DFT results

vdW-DF2 predicts that the (100) surface of Co2ZrSi2 (space group I4/mmm) (3.7 Å film) has a work function of 4.46 eV. r2SCAN meta-GGA gives GaIn₅N₆ (space group P3m1, #156) a computed gap between filled and empty levels of 0.186 eV.